First-principles data

We ran r2SCAN+rVV10 on a Hf atom (in Cl3Hf; bonded to 3 Cl, and to 3 O of the surface) of reacted HfCl4 (split into Cl3Hf (on In and O) and Cl (on In)) on bare bixbyite In2O3(111) (coverage 0.56 per nm²) (remark: other products may be lower) and found that its shortest Hf–Cl bond length is 2.32 angstrom, its maximum bond distance r<sub>max</sub>(Hf–Cl) is 2.60 angstrom, its minimum Hf–O bond distance to the substrate is 2.04 angstrom, its longest Hf–O(surf) bond length is 2.29 angstrom and its perpendicular height above the outermost heavy atom of the adsorbate-free substrate is 1.0 angstrom.